Calculated properties

We ran DFT-r2SCAN on Ir1 Mn5 (10-10) [P-62m] (11.3 Å thick film) and found that its DOS within ~0.2 eV of E_F is 1.114 states/eV per atom.

We ran DFT-PBEsol on Cr1 Ir1 (100) [Cmmm] (5.7 Å thick film) and found that its DOS within ~0.2 eV of E_F is 1.215 states/eV per atom, its DOS spin polarization near E_F is 6.15 % and its maximum local spin moment is 1.250 Bohr magnetons.

When Sn2Se3 [R-3c] is calculated with DFT-r2SCAN, the DOS within ~0.2 eV of E_F is 0.579 states/eV per atom.

We ran DFT-r2SCAN on Pt5 Ta4 Zn1 (101) [P4/mmm] (11.1 Å thick film) and found that its DOS within ~0.2 eV of E_F is 0.612 states/eV per atom.

When Hf4 Mg1 Zn5 [P4/mmm] is calculated with optPBE-vdW, the DOS within ~0.2 eV of E_F is 0.457 states/eV per atom.

When Au1 Cu1 Zr1 (100) [I4mm] (3.4 Å thick film) is calculated with r2SCAN+SOC (remark: doubtful), the DOS within ~0.2 eV of E_F is 0.436 states/eV per atom.

We ran vdW-DF2 on Ag1 Te2 Zn1 (110) [I-42d] (4.4 Å thick film) and found that its DOS within ~0.2 eV of E_F is 1.115 states/eV per atom.

When Ge6 Mo1 Nb2 (001) [C222] (6.7 Å thick film) is calculated with DFT-PBEsol, the DOS within ~0.2 eV of E_F is 0.899 states/eV per atom.

When Pd1 Ta4 (010) [Fmmm] (9.0 Å thick film) is calculated with DFT-PBEsol, the DOS within ~0.2 eV of E_F is 0.977 states/eV per atom.

We ran DFT (LDA) on the (11-20) surface of ScPd2AgGa2 [P-3m1] (8.8 Å film) and found that its DOS within ~0.2 eV of E_F is 0.501 states/eV per atom.

When Ir4 Mg1 Sc5 (110) [P4/mmm] (8.9 Å thick film) is calculated with HSEsol, the DOS within ~0.2 eV of E_F is 0.575 states/eV per atom.

We ran DFT-PBEsol on Ge2 Ni6 Si1 (10-10) [P-62m] (16.7 Å thick film) and found that its DOS within ~0.2 eV of E_F is 0.474 states/eV per atom.